Simulation summary

| formula | symmetry | method | width of the energy range where the principal components of Re ε differ in sign [eV] | mean interband ε″ (800–2500 nm) |
|---|---|---|---|---|
| Sc2Ru5AlB2 | P4/mbm | DFT-r2SCAN | 0.00 | 44 |
| monoclinic Bi<sub>2</sub>PdPtSr | P2<sub>1</sub>/m, No. 11 | r²SCAN+rVV10 | 0.00 | 36 |
| monoclinic Bi<sub>5</sub>In<sub>4</sub> | C2/m, No. 12 | r²SCAN+rVV10 | 0.00 | 83 |
| tetragonal CuPt<sub>5</sub>Sc<sub>4</sub> | P4/mmm, No. 123 | DFT-r2SCAN | 0.00 | 23 |
| Y2Ni3Si2 | C2/m | DFT-r2SCAN | 0.00 | 29 |
| tetragonal Mg (magnesium) | I4/mmm, No. 139 | DFT-r2SCAN | 0.00 | 59 |
| orthorhombic GaMgSrZn<sub>2</sub> | Imm2, No. 44 | DFT-r2SCAN | 0.00 | 22 |
| rhombohedral Bi<sub>6</sub>IrPd | R-3, No. 148 | r²SCAN+rVV10 | 0.00 | 71 |